DFT results

- NaTl-type LiCd, DFT-r2SCAN optimised crystal structure: HSE06 ρ₀λ figure of merit in the constant-mean-free-path approximation 10.1 ×10⁻¹⁶ Ω m²